compound & symmetry & method & E$_{form}$ [eV per atom] \\
\hline
Ba3BeN2S & P4/mmm & DFT (r2SCAN) & -1.16 \\